Computed values

| Formula | Symmetry | Case | Method | Remark | Result |
|---|---|---|---|---|---|
| Ti5Pt3 | Cmmm | - | r²SCAN | - | a-axis length 7.885 angstrom; b 8.213 angstrom; c 3.896 angstrom |
| orthorhombic Hf4AuGeC2 | Amm2, #38 | - | GGA-PBEsol | - | cell volume per atom 15.8 Å3/atom |
| tetragonal Ni8Sb(001) | I4/mmm, #139 | 7.2 Å film | r²SCAN+rVV10 | - | DOS within ~0.2 eV of E_F 1.080 states/eV per atom; spin polarization near the Fermi level -57.95 %; highest spin moment of any atom 0.677 Bohr magnetons |
| trigonal InAl3B2P6 | P3m1, #156 | Vac_Al^0 center (site 2 of 3), 36-atom cell, from the pure elements | r²SCAN | - | E_f 4.34 eV |
| In2GaAlN4 | P-42m | neutral Al-on-In antisite, 32-atom cell, from the pure elements | r²SCAN | - | E_f -2.89 eV |
| trigonal CsHgTlCl6(11-20) | P312, #149 | 3.4 Å film | HSE | - | computed E_g^dir 4.474 eV |
| tetragonal BaRuZnP(100) | P4/nmm, #129 | 7.9 Å film | r²SCAN | - | average nearest-neighbor distance 2.570 angstrom; film thickness measured between the outermost atomic centers 6.500 angstrom; separation of the closest pair of atoms 2.265 angstrom |
| monoclinic CsPbInBr4Cl2 | C2, #5 | - | WC | doubtful: it includes the strain energy of another functional's geometry | energy relative to the composition-weighted average of CsPbInCl6 and CsPbInBr6 in their P312 forms -1.364 meV/atom |
| Mg4NbPd5 | P4/mmm | neutral Pd vacancy (site 2 of 3), 40-atom cell | rMS-RPBEl | - | DOS within ~0.4 eV of E_F 0.420 states/eV per atom |
| tetragonal YIrPtSi2(100) | P4/nmm, #129 | 10.2 Å film | HSE12 | - | DOS within ~0.2 eV of E_F 0.261 states/eV per atom |
| tetragonal SrMg3La2(110) | P4/mmm, #123 | 11.3 Å film | MACE-MPA-0 (machine-learned potential) | - | specific surface energy 0.58 J/m2 |
| D022 NbAl3 | - | - | HSE03 | - | DOS within ~0.4 eV of E_F 0.132 states/eV per atom |
| K2SiH6 | P-3m1 | (11-20) surface, 7.9 Å film | HSE | - | specific surface energy 0.40 J/m2 |
| tetragonal TaCuAl6 | P4/mmm, #123 | - | r²SCAN | - | DOS within ~0.4 eV of E_F 0.486 states/eV per atom |
| orthorhombic NbRh | Pmma, #51 | Pt_Rh center (site 2 of 2), 1 in 12 | GGA-PBEsol | - | substitution energy E_sub -0.59 eV |
| tetragonal Ba4Mg3Ag | P4/mmm, #123 | - | MACE-MPA-0 (machine-learned potential) | - | minimum optical phonon frequency ω_min at the Γ point (imaginary modes negative) 32.34 1/cm |